Simulation summary

We ran r²SCAN + SOC on Tl<sub>3</sub>Ga<sub>9</sub>O<sub>2</sub>S<sub>13</sub> (P-6, No. 174) and found that its spin-splitting energy ΔE (VB) is 0.00 meV and its spin splitting Δ<sub>CB</sub> is 6 meV.
We ran r²SCAN+rVV10 on C2PN3Cl4 (Cmcm) and found that its C–N nearest-neighbor distance is 1.31 angstrom, its P–N nearest-neighbor distance is 1.62 angstrom, its C–Cl nearest-neighbor distance is 1.74 angstrom and its P–Cl nearest-neighbor distance is 1.98 angstrom.
We ran r²SCAN+rVV10 on OsOCl<sub>3</sub> (P4<sub>2</sub>/mnm, No. 136) and found that its modulus of the Os atomic spin moment with SO coupling is 0.72 Bohr magnetons.
When Ba2GeO4 (P21/c) is calculated with r2SCAN, the electron effective mass for density of states calculations is 0.45 m_e, the 300 K effective density of conduction-band states N<sub>C</sub> is 7.6e+18 per cm³, the energy separation to the next conduction band is 0.98 eV, the hole effective mass m<sub>h</sub>* is 15 m_e, the hole DOS effective mass is 9.3 m_e and the effective density of states in the valence band at room temperature is 7.1e+20 per cm³.
We ran r²SCAN+U on PbCrF<sub>4</sub> (I4/mcm, No. 140) and found that its formation energy per atom is -2.65 eV atom⁻¹.
We ran r2SCAN on CoPd<sub>2</sub>Al<sub>3</sub> (P4/mmm, No. 123) and found that its maximum local spin magnetic moment μ<sub>spin</sub> within a sphere is 1.03 Bohr magnetons.
We ran r²SCAN+rVV10 on Sr<sub>4</sub>Bi<sub>2</sub>O (I4/mmm, No. 139) and found that its average electron effective mass is 0.26 m_e.
When LaPdGe3 (P2/m) is calculated with r2SCAN, the interband contribution to ε<sub>2</sub> at 3 eV is 15 and the interband contribution to ε<sub>2</sub> at 5 eV is 8.8.